First-principles data

Q: What does MACE-MPA-0 (machine-learned potential) give for NbPtSiP (P4/nmm, tetragonal)?
A: The min. optical phonon freq. at Γ (imag. as negative) is -89.53 cm⁻¹.

Task: estimate the PET-OMAD-S (machine-learned potential) result for BaHg2As2 (I4/mmm, tetragonal).
Answer: min. optical phonon freq. at Γ (imag. as negative) 46.59 cm⁻¹

Task: estimate the MACE-MPA-0+D3(BJ) (machine-learned potential) result for SnZrSi2O8 (P3m1, trigonal).
Answer: min. optical phonon freq. at Γ (imag. as negative) -216.0 cm⁻¹

Task: estimate the PET-MAD-S 1.6 (machine-learned potential) result for Mg5Se4Te (I-4m2).
Answer: min. optical phonon freq. at Γ (imag. as negative) 48.75 cm⁻¹

Q: What does DFT (PBEsol) give for Lu2AgTl (Fm-3m, cubic) (at a pressure of 3 GPa)?
A: The min. optical phonon freq. at Γ (imag. as negative) is 72.77 cm⁻¹.

Task: estimate the PET-MAD-S 1.6 (machine-learned potential) result for HfZr4V2N7 (Cm, monoclinic).
Answer: min. optical phonon freq. at Γ (imag. as negative) 95.42 cm⁻¹

Task: estimate the SevenNet-0 (machine-learned potential) result for ScMn2AlAs (I4mm, tetragonal).
Answer: min. optical phonon freq. at Γ (imag. as negative) 77.18 cm⁻¹

Task: estimate the GFN1-xTB (tight binding) result for Ge2Si9C (P3m1, trigonal).
Answer: min. optical phonon freq. at Γ (imag. as negative) 47.81 cm⁻¹

Task: estimate the PET-OMAD-S (machine-learned potential) result for MgZnO2 (P-6m2) (+1.6% uniaxial strain along [0001]).
Answer: min. optical phonon freq. at Γ (imag. as negative) 173.3 cm⁻¹

Task: estimate the PET-OMAD-S (machine-learned potential) result for GeSi5 (I-4m2, tetragonal) (at a pressure of 2 GPa).
Answer: min. optical phonon freq. at Γ (imag. as negative) 101.8 cm⁻¹

Q: What does DFT-LDA give for InGaN2 (P-4m2, tetragonal) (ε_biax = +0.5% in the (001) plane)?
A: The min. optical phonon freq. at Γ (imag. as negative) is 147.5 cm⁻¹.

Q: What does PET-OMAD-S (machine-learned potential) give for AlGaAs2 (P-4m2) (on the lattice of AlGaP2)?
A: The min. optical phonon freq. at Γ (imag. as negative) is 47.04 cm⁻¹.

Q: What does MACE-MPA-0 (machine-learned potential) give for Sr4Al2TaNbO12 (I4/mmm, tetragonal)?
A: The min. optical phonon freq. at Γ (imag. as negative) is -163.6 cm⁻¹.

Task: estimate the CHGNet 0.3.0 (machine-learned potential) result for B2 CoFe (Pm-3m) (-3% uniaxial strain along [110], other dimensions held).
Answer: min. optical phonon freq. at Γ (imag. as negative) 176.5 cm⁻¹

Task: estimate the SevenNet-l3i5 (machine-learned potential) result for Ge7Si3 (Imm2, orthorhombic).
Answer: min. optical phonon freq. at Γ (imag. as negative) 70.89 cm⁻¹

Task: estimate the r2SCAN+D3(BJ) result for corundum-type indium sesquioxide (R-3c, rhombohedral) (shear strain of +1.5% between the [1-100] and [0001] directions).
Answer: min. optical phonon freq. at Γ (imag. as negative) 128.6 cm⁻¹, ε∞ (isotropic average) 4.444 and direction-averaged n(0) 2.108
As measured, unstrained In2O3 (Ia-3) has a refractive index of 1.95 (at 1250 nm). As measured, unstrained In2O3 (bixbyite, Ia-3) has an electronic permittivity of 4.6.

Q: What does MACE-MPA-0 (machine-learned potential) give for InGa4YN6 (P3m1, trigonal)?
A: The min. optical phonon freq. at Γ (imag. as negative) is 18.28 cm⁻¹.

Q: What does DFT (r2SCAN) give for a sheet of FeBr2 (+3% biaxial strain in its plane)?
A: The min. optical phonon freq. at Γ (imag. as negative) is 32.05 cm⁻¹.

Q: What does PBE+D3(BJ) give for Li3LaBi2 (P-3m1) (+2% biaxial strain in the (0001) plane, other dimensions held)?
A: The min. optical phonon freq. at Γ (imag. as negative) is 62.27 cm⁻¹.

Task: estimate the SevenNet-l3i5 (machine-learned potential) result for lanthanum hafnium oxide (La2Hf2O7) (Cmc21, orthorhombic).
Answer: min. optical phonon freq. at Γ (imag. as negative) 34.50 cm⁻¹

Task: estimate the DFT (PBE) result for beta-tin silicon (I41/amd, tetragonal) ([110] axis strained uniaxially by -1.2%).
Answer: min. optical phonon freq. at Γ (imag. as negative) 142.5 cm⁻¹

Task: estimate the DFT (PBE) result for FeAsS (P21/c) (-3% biaxial strain in the (100) plane) (remark: doubtful).
Answer: min. optical phonon freq. at Γ (imag. as negative) 141.8 cm⁻¹, ε∞ (isotropic average) 23.75 and direction-averaged n(0) 4.873

Task: estimate the DFT-LDA result for GaZn (P4/mmm).
Answer: min. optical phonon freq. at Γ (imag. as negative) 87.07 cm⁻¹

Task: estimate the DFT-LDA result for SnPtS4 (P2/m).
Answer: min. optical phonon freq. at Γ (imag. as negative) 104.1 cm⁻¹